DFT results

Formula  Space group  Case  Method  Néel temperature TN from a fit to the energies of magnetic orderings [K]
Tl2NiMnCl6 (thallium nickel manganese chloride)  No. 127  transition: Néel  r2SCAN+U fit to orders, Monte Carlo  229